CeO₇P₂ in P2₁2₁2₁, no. 19 by r2SCAN → formation energy relative to the convex hull 0.0 meV atom⁻¹, cohesive energy E_c 5.85 eV atom⁻¹, volumetric mass density 3.16 g/cm3
BaIrMgO₆ in P312, no. 149 by r2SCAN → density of states effective mass for electrons 9.0 m_0, conduction-band effective DOS at 300 K 6.8e+20 per cm³, E(next same-spin CB) − E(lowest CB) 0.07 eV, effective mass of holes 3.6 m_0, DOS effective mass m*_DOS (holes) 3.2 m_0, N_V (300 K) 1.4e+20 per cm³
Al₂Br₈Mg in C2/c, no. 15 by r2SCAN+rVV10 → energy offset between the first and second valence bands 0.00 eV
As₄Cu₃NiSr₂ in P4̄m2, no. 115 by r2SCAN → wavelength of the dip in reflectivity 540 nm, dip reflectivity R_dip 25 %
K₂TaCl₆ (potassium hexachlorotantalate(IV)) in I4/mmm, no. 139 by r2SCAN+rVV10 → effective hole mass parallel to the ab plane 25 m_0
PdBi4 in P4/nbm by r2SCAN+rVV10 → unscreened free-carrier plasma energy ħω_p 5.35 eV, lowest bare plasma energy over all polarisations 5.23 eV, lowest-energy plasmon 14.68 eV, Q_LSP (−ε′/ε″) at 633 nm 0.17, solar absorptance α_s (opaque) 32 %, visible light transmission (VLT) through a 10 nm film 14 %
CuRu₂Y₆ in Immm, no. 71, 99Ru Mössbauer spectroscopy by r2SCAN → average Mössbauer isomer shift (IS) referenced to ruthenium metal 0.22 mm/s
CeF₆NaV in P3̄1c, no. 163 by r2SCAN+U → computed smallest direct gap 1.82 eV
Ba₃InS₆Y in R3̄c, no. 167 by r2SCAN+rVV10 → compression modulus 55 GPa
Mg₄Pt₃Rh in I4/mmm, no. 139 by r2SCAN → reflectivity (450 nm) 59 %, reflectivity (550 nm) 66 %, reflectivity (633 nm) 68 %, reflectivity (650 nm) 68 %
CaGe₇Ir₃ in R3̄c, no. 167 by r2SCAN → ratio of absorption cross-section to particle volume for a small sphere suspended in water at wavelengths of 400 to 700 nm 8.6 μm²/μm³, ratio of absorption cross-section to particle volume for a small sphere suspended in water at wavelengths of 700 to 1350 nm 3.5 μm²/μm³
CaPbO₃ (calcium metaplumbate) in Pnma, no. 62 by r2SCAN → Bader volume averaged over Ca sites 11.9 Å³, Bader volume averaged over Pb sites 13.7 Å³, Bader volume averaged over O sites 14.3 Å³